Simulation summary

HSE06 on r²SCAN geometries gives β-Ga2O3:V (C2/m) with [V] = 3.2×10²¹ cm⁻³ (8.33% of the Ga sites) (periodic supercell, dopant charge state q = 0, site next to 6 O, undoped r2SCAN cell parameters, SOC not included) (remark: not checked against measurements) a mean energy of the lowest majority-spin V d level in the conduction band (above the valence band edge) of 5.18 eV, a bottom of the lowest majority-spin V d level in the conduction band (above the valence band edge) of 5.12 eV, a top of the lowest majority-spin V d level in the conduction band (above the valence band edge) of 5.31 eV, a filling of the lowest majority-spin V d level in the conduction band of 0.0 % and a share on V of the lowest majority-spin V d level in the conduction band of 84 %.